compound; case; theory; remark; result
otherwise H-covered 4H-SiC(000-1); "reaction C2H2(g) → C2H2* (addition to dangling bonds; one C atom bonds to the bare site) at a bare C atom, H bonded to a neighbouring C, A = 0.98 nm² per cell"; transition-state theory on HSE06-D3(BJ)//r2SCAN+rVV10 with a ωB97M-V cluster correction; r2SCAN+rVV10 missed its lab check on barriers; "log10 of the rate of crossing the barrier in s⁻¹ (from the gas at 1 Torr, per free site, 1100 °C) 3.6; log10 of the rate of crossing the barrier in s⁻¹ (from the gas at 1 Torr, per free site, 1350 °C) 3.7; log10 of the rate of crossing the barrier in s⁻¹ (from the gas at 1 Torr, per free site, 1600 °C) 3.8"
a-SiO2 with 4.1 surface OH sites per nm²; "etch step (*O)SiF3 + FNO(g) → *ONO + SiF4(g) (FNO breaking the last Si-O back bond; once the site has reacted with 2 HF), surface Si with pre-reaction bonds to F of 1.56, 1.57 and 1.57 Å and to O of 1.60 Å, of which the 1.60 Å one breaks, lateral cell area 1.45 nm²"; transition-state theory on HSE06-D3(BJ)//r2SCAN+rVV10 with a ωB97M-V cluster correction; "r2SCAN+rVV10 missed its lab check on barriers; a lower path may exist; one patch of a glass that a learned potential made; one site of one small amorphous model; the products lie above the transition state; the surface is metastable, as it has a lower form"; "log10 of the rate of crossing the barrier in s⁻¹ (from the gas at 1 Torr, per free site, 25 °C) 0.4; log10 of the rate of crossing the barrier in s⁻¹ (from the gas at 1 Torr, per free site, 250 °C) 0.9; log10 of the rate of crossing the barrier in s⁻¹ (from the gas at 1 Torr, per free site, 600 °C) 1.3; log10 of the rate constant of crossing the barrier in s⁻¹ (from the adsorbed state, 25 °C) 5.5; log10 of the rate constant of crossing the barrier in s⁻¹ (from the adsorbed state, 250 °C) 8.0; log10 of the rate constant of crossing the barrier in s⁻¹ (from the adsorbed state, 600 °C) 9.4"
H-terminated Ge(111); reaction GeH3(g) + H* → GeH4(g) (abstraction by a radical) at a surface Ge atom, lateral cell area of 1.25 nm²; transition-state theory on RPBE//r2SCAN+rVV10; r2SCAN+rVV10 missed its lab check on barriers; "log10 of the rate of crossing the barrier in s⁻¹ (from the gas at 1 Torr, per free site, 300 °C) 1.5; log10 of the rate of crossing the barrier in s⁻¹ (from the gas at 1 Torr, per free site, 400 °C) 1.9; log10 of the rate of crossing the barrier in s⁻¹ (from the gas at 1 Torr, per free site, 500 °C) 2.2"
beta-Si3N4 (0001) surface, 6.0 NH2/nm² + 6.0 NH/nm²; "reaction N-Zr(C5H5)(NMe2)2* + NH3 → N-Zr(C5H5)(NH2)(NMe2)* + HNMe2 (co-reactant's ligand exchange; following N-H* + ZrCp(NMe2)3 → N-Zr(C5H5)(NMe2)2* + HNMe2; the grafted Zr is bonded to one NH of the surface), lateral cell area of 1.50 nm²"; transition-state theory on HSE06-D3(BJ)//r2SCAN+rVV10; r2SCAN+rVV10 missed its lab check on barriers; "log10 of the rate of crossing the barrier in s⁻¹ (from the gas at 1 Torr, per free site, 100 °C) -3.6; log10 of the rate of crossing the barrier in s⁻¹ (from the gas at 1 Torr, per free site, 200 °C) -2.4; log10 of the rate of crossing the barrier in s⁻¹ (from the gas at 1 Torr, per free site, 300 °C) -1.6; log10 of the rate of crossing the barrier in s⁻¹ (from the gas at 1 Torr, per free site, 400 °C) -1.0; log10 of the rate constant of crossing the barrier in s⁻¹ (from the adsorbed state, 100 °C) 4.6; log10 of the rate constant of crossing the barrier in s⁻¹ (from the adsorbed state, 200 °C) 6.5"
H-precovered Si0.5Ge0.5(001)-(2×1), reaction site excepted, under −2.0% epitaxial strain to match Si; reaction Si2H6(g) → SiH3* + SiH3* (dissociative adsorption) at the two atoms of one dimer (bare Ge and bare Ge), lateral cell area of 2.36 nm²; transition-state theory on RPBE//r2SCAN+rVV10; "r2SCAN+rVV10 missed its lab check on barriers; one random arrangement of the alloy"; "log10 of the rate of crossing the barrier in s⁻¹ (from the gas at 1 Torr, per free site, 400 °C) -6.4; log10 of the rate of crossing the barrier in s⁻¹ (from the gas at 1 Torr, per free site, 600 °C) -4.5; log10 of the rate of crossing the barrier in s⁻¹ (from the gas at 1 Torr, per free site, 800 °C) -3.3; log10 of the rate of crossing the barrier in s⁻¹ (from the gas at 1 Torr, per free site, 1000 °C) -2.5"
dimer-reconstructed Si(100)-(2×1) surface with each dimer atom capped by one Cl; "etch step (*Si)2(*SiCl)GeCl + HCl(g) → (*Si)(*SiCl)GeCl2 + *SiH (HCl breaking the Ge-Si back bond; Ge in place of the reacting Si atom), A = 1.18 nm² per surface cell"; transition-state theory on HSE06-D3(BJ)//r2SCAN+rVV10; "r2SCAN+rVV10 missed its lab check on barriers; a lower path may exist"; "log10 of the rate of crossing the barrier in s⁻¹ (from the gas at 1 Torr, per free site, 25 °C) -23.5; log10 of the rate of crossing the barrier in s⁻¹ (from the gas at 1 Torr, per free site, 250 °C) -12.3; log10 of the rate of crossing the barrier in s⁻¹ (from the gas at 1 Torr, per free site, 600 °C) -6.1; log10 of the rate constant of crossing the barrier in s⁻¹ (from the adsorbed state, 25 °C) -17.4; log10 of the rate constant of crossing the barrier in s⁻¹ (from the adsorbed state, 250 °C) -5.1"
bare monoclinic HfO2(-111); etch step CH2F2(g) → CH2F (on 1 Hf and 1 O) + F (on 1 Hf) (CH2F2 breaking its C-F bond), 1.31 nm² cell; transition-state theory on HSE06-D3(BJ)//r2SCAN+rVV10; not checked against measurements; "log10 of the rate of crossing the barrier in s⁻¹ (from the gas at 1 Torr, per free site, 25 °C) -11.2; log10 of the rate of crossing the barrier in s⁻¹ (from the gas at 1 Torr, per free site, 250 °C) -5.9; log10 of the rate of crossing the barrier in s⁻¹ (from the gas at 1 Torr, per free site, 600 °C) -2.8; log10 of the rate constant of crossing the barrier in s⁻¹ (from the adsorbed state, 25 °C) -10.1; log10 of the rate constant of crossing the barrier in s⁻¹ (from the adsorbed state, 250 °C) -0.2; log10 of the rate constant of crossing the barrier in s⁻¹ (from the adsorbed state, 600 °C) 5.1"